rev-vdW-DF2 gives Al-terminated NiAl(100) with one Ni atom 1.4 Å below the surface replaced by O (O relaxes off the site) (remark: this method missed its lab check on pure metals) an E_segr from a like site at 4.3 Å depth to this site (negative if exothermic) of -2.09 eV.
ωB97M-V/C-PCM//B3LYP-D4 gives Si–O bond rupture in the Si(OSiH3)2(NH2)-OSiH3 cluster model of silicon oxynitride on reaction with H2O in aqueous medium (3 further explicit waters, in pure water, an alternative to the lowest path found, associative path) (remark: this method missed its lab check) a maximum Gibbs energy rise from the reactants or any minimum to a later transition state at 25 °C of 90.1 kJ/mol.
r2SCAN+rVV10 gives one Cr atom on free-standing monolayer 1H-WS2 with O in place of one S of the upper face (where it lands from above) (remark: this method missed its lab check) a height above the mid-plane of the sheet of 2.94 Å.
HSE06 gives polar orthorhombic ZrO2 doped with 6.25% Y (cation-site basis) with both compensating (1.56%) and uncompensated (3.12%) vacancies on the O sites (stress-free, one quasi-random Zr30Y2O61 cell) (remark: not checked against measurements) a mean static k value at fixed strain of 25.4, a mean high-frequency relative permittivity of 4.95, a static dielectric tensor component ε_11 at fixed strain, with 1 along the long axis a of 21.3, a clamped static relative permittivity along b of 26.5 and a polar-axis (c) static dielectric constant, strain-clamped of 28.4.
RPBE//rev-vdW-DF2 gives EtCp–SiH bond scission in adsorbed cyclo[C(CH2CH3)(SiH)CHCHCHCH] on Ni/Si-terminated NiSi(111) (both fragments adsorbed) (remark: the surface itself rearranges) an energy barrier for the surface reaction from the adsorbed initial state of 0.60 eV.
PBEsol + Boltzmann transport with a constant mean free path gives Lu5Au2Te2 (Cmce) (r2SCAN structure, axes b < c < a) (remark: not checked against measurements; without dispersion, so weakly bound layers or chains may lie too far apart) an orbital contribution to the transverse MR ratio (3-axis avg., B·λ = 100 T·nm) of 3.9 %, an orbital contribution to the transverse MR ratio (3-axis avg., B·λ = 1000 T·nm) of 91 %, a longitudinal Lorentz-force magnetoresistance Δρ/ρ_0 (three-axis mean, B × mean free path = 100 T nm) of 2.1 % and a longitudinal Lorentz-force magnetoresistance Δρ/ρ_0 (three-axis mean, B × mean free path = 1000 T nm) of 33 %.
r2SCAN gives an O atom (of a hydroxyl; neighbours Zn at 1.96 Å (which has 4 O), In at 2.13 Å (5 O); H at 0.966 Å; 0.97 Å from the defect) at interstitial H (charge +1; as a hydroxyl; nearest metals Zn at 2.5 Å, In at 2.7 Å, Ga at 3.2 Å, Ga at 3.4 Å and Zn at 3.5 Å) in low-density a-InGaZnO4 (ρ = 5.24 g/cm³) (remark: such values missed their lab check; a learned potential made the glass) an oxygen-17 quadrupolar coupling C_Q of -6.41 MHz and an EFG tensor asymmetry of 0.65.
r2SCAN+rVV10 predicts that SiH4 adsorbed on Cl-terminated Ge(111), with one Cl on each top Ge atom (coverage 0.80 per nm², intact) has a shortest nonbonded Si···Cl distance between adsorbate Si and surface Cl of 3.93 Å and a largest adsorption-induced change in Si-H bond length of 0.001 Å.
rev-vdW-DF2//r2SCAN+rVV10 gives the reaction GeH4(g) + Cl* → H* + GeH3Cl(g) (exchange with a surface group; the two bonds swap partners) at a surface Si atom on Cl-passivated Si(001)-(2×1) with one P atom immediately below the reaction site (2.36 nm² cell) (remark: not checked against measurements) an energy of adsorption before reaction, with negative values for bound states of -0.13 eV, a net reaction energy including product desorption, from separated reactants to separated products of 0.25 eV and a pre-desorption reaction energy, from separated reactants to adsorbed products of 0.38 eV.
HSE06 on r2SCAN geometries gives a Zn atom (bonded to 4 O; 3.57 Å from the defect) at interstitial H (charge -1; as H on metal; nearest metals Zn at 1.7 Å, Zn at 1.7 Å, Zn at 2.6 Å, In at 3.0 Å and Zn at 3.1 Å) in amorphous In-Zn oxide (In:Zn = 1:3) (remark: such values missed their lab check; a learned potential made the glass; usually not the lowest form at this charge; includes a lasting rearrangement of the glass; the sign means little, as η is near 1) a ⁶⁷Zn quadrupolar coupling constant C_Q of 13.8 MHz.
optB88-vdW//rev-vdW-DF2 predicts that Ni(CO)2* → Ni(CO)* + CO* on Ni-terminated δ-Ni2Si(100) (b < a < c) (remark: the same calculation in rev-vdW-DF2 missed its lab check) has an energy barrier for the surface reaction from the adsorbed initial state of 0.08 eV.
HSE06-D3(BJ)//r2SCAN+rVV10 gives the etch step (*Ge)2(*GeH)SiH + HF(g) → (*Ge)2SiHF + *GeH2 (HF breaking the Si-Ge dimer bond) on Si0.5Ge0.5(100)-(2×1), with one H on each dimer atom (at a site where one Si atom starts bonded to H at 1.49, Ge at 2.38, Ge at 2.39, Ge at 2.44 Å, 1.22 nm² cell) (remark: not checked against measurements; one random arrangement of the alloy) an energy of adsorption before the reaction step (negative if bound) of -0.19 eV and a ΔE from the separated reactants to the product of -0.99 eV.